Calculated properties

We ran DFT-r2SCAN on monoclinic ordered Na0.25Li0.75RuO2 (No. 12) and found that its atomic volume is 9 A^3/atom.

We ran DFT-HSE06 on a Ni atom occupying a Ti lattice site in LiNbO3-type zinc metatitanate (No. 161) (1 in 8) and found that its energy of substitution is 8.4 eV.

We ran DFT (LDA) on the (100) facet of tetragonal Mg4PdAl (No. 97) (6.7 Å film) (remark: doubtful) and found that its D(E) averaged from about 0.2 eV below to about 0.2 eV above E_F is 0.429 states/eV per atom.

We ran BEEF-vdW on the (110) surface of HfV2P (Cmcm) (12.6 Å film) (remark: doubtful: it includes the strain energy of another functional's geometry) and found that its surface energy is 2.7 J m-2.

When a Fe atom occupying a Ni lattice site in cubic MnNiSn (No. 216) (1 in 8) is calculated with DFT-PBEsol (remark: doubtful), the D(E) averaged from about 0.4 eV below to about 0.4 eV above E_F is 0.650 states/eV per atom, the degree of spin polarisation around E_F is 23.41 %, the total magnetization of the cell is 22.97 μB and the largest local magnetic moment (spin contribution) is 3.285 μB.

When the (001) facet of monoclinic CsTiTe2 (No. 15) (11.8 Å film) is calculated with DFT-PBEsol, the surface energy is 0.5 J m-2.

We ran HSEsol on a neutral Ni antisite on the As site in hexagonal Zr2NiAsP (No. 194) (30-atom cell) and found that its D(E) averaged from about 0.4 eV below to about 0.4 eV above E_F is 0.330 states/eV per atom.

We ran DFT-HSE06 on the (001) facet of tetragonal BaPt4B4 (No. 87) (3.5 Å film) and found that its E_vac − E_F is 3.7 eV.

We ran DFT-PBEsol on the (11-20) surface of Nb2CuC (P63/mmc) (7.8 Å film) and found that its surface energy is 2.4 J m-2.

When hexagonal Zr2Ta3Ir (No. 194) is calculated with r²SCAN+SOC, the E_f is -0.4 eV per atom.

When tetragonal RuPtNi2Al2 (No. 99) is calculated with DFT (LDA) (remark: doubtful: it includes the strain energy of another functional's geometry), the E_f is -0.4 eV per atom.

We ran DFT-PBEsol on monoclinic TiTlSn (No. 11) and found that its atomic volume is 23 A^3/atom.